compound, functional, remark, result
hexagonal GaInO3, DFT-r2SCAN, -, magnetic moment 0.00 μB per atom
"GaSb–In0.625Ga0.375As0.5625Sb0.4375 heterointerface, strained to GaSb (001)", HSE06 + spin-orbit coupling, -, conduction band offset of In0.625Ga0.375As0.5625Sb0.4375 with respect to GaSb -0.613 eV; valence band offset of GaSb with respect to In0.625Ga0.375As0.5625Sb0.4375 0.231 eV; computed bandgap of GaSb 0.589 eV; computed bandgap of In0.625Ga0.375As0.5625Sb0.4375 0.207 eV
SnSe2(0001) [P-3m1]/TiO2(101) [I41/amd] interface, r2SCAN+rVV10 with HSE06 band edges, -, valence band offset of SnSe2 with respect to TiO2 1.93 eV; conduction band offset of SnSe2 with respect to TiO2 -0.396 eV
Be(0001) [P63/mmc]/ZrSiO4(100) [I41/amd] stack, r2SCAN+rVV10 with HSE06 band edges, this method failed a lab check: a barrier's change between two metals on one substrate, n-type Schottky barrier height 1.58 eV; p-type Schottky barrier height 4.91 eV
LaCd(111) [Pm-3m]/InSe(0001) [P-6m2] stack, r2SCAN+rVV10 with HSE06 band edges, this method failed a lab check: a barrier's change between two metals on one substrate, n-type Schottky barrier height 1.07 eV; p-type Schottky barrier height 0.0270 eV
"Al(111) [Fm-3m]/BaCu2S2(001) [Pnma] stack, fit 2", r2SCAN+rVV10 with HSE06 band edges, this method failed a lab check: a barrier's change between two metals on one substrate, n-type Schottky barrier height 1.21 eV; p-type Schottky barrier height 0.826 eV
Si(100) [Fd-3m]/GeO2(100) [P42/mnm] interface, r2SCAN+rVV10 with HSE06 band edges, -, valence band offset of Si with respect to GeO2 3.42 eV; conduction band offset of Si with respect to GeO2 0.790 eV
2D heterostructure WS2/ZrSSe, r2SCAN+rVV10 with HSE06 band edges, -, conduction band offset of WS2 with respect to ZrSSe 1.11 eV